With HSE06, we obtain for tetragonal KAgSe(1 0 0) (No. 129) (film 8.9 angstroms in thickness) an electron affinity χ of 2.51 eV.

With HSE06, we obtain for Sb substituting for As in half-Heusler TiIrAs (F-43m) (1 in 16) a calculated widest gap in the density of states around EF of 1.572 eV and a calculated energy gap between occupied and unoccupied states of 1.572 eV.

Calculations on tetragonal Mg5Ag4Cu(1 0 1) (No. 123) (film 12.6 angstroms in thickness) with HSE06 (remark: doubtful) yield a DOS within ~0.2 eV of EF of 0.267 states/eV per atom.

With HSE06, we obtain for a neutral Ge-on-Pd antisite (next to 2 Ge and 10 Pd) in Pd8Ge (I4/mmm) (27-atom cell, Pd-rich) (remark: doubtful: it includes the strain energy of another functional's geometry) a defect formation energy of 0.25 eV.

With r2SCAN, we obtain for Hf substituting for Nb (site 1 of 2) in NbIr (Pmma) (1 in 12) a DOS within ~0.4 eV of EF of 0.829 states/eV per atom.

With DD-RSH-CAM, we obtain for Hf substituting for V (site 1 of 2) in monoclinic InVO4 (C2/m) (1 in 4) a calculated widest gap in the density of states around EF of 3.650 eV, a calculated energy gap between occupied and unoccupied states of 3.650 eV, a total spin magnetic moment of the cell of 1 μB and a largest atomic spin magnetic moment of 0.552 μB.

With r2SCAN, we obtain for phosphorus-site silicon (Si_P) (site 1 of 6) in monoclinic InAlP2 (No. 6) (1 of 12 replaced) (remark: doubtful) a substitution energy of 2.21 eV.

Calculations on hexagonal Sc4InAl(11-20) (No. 187) (film 9.8 angstroms in thickness) with r2SCAN yield a DOS within ~0.2 eV of EF of 1.087 states/eV per atom.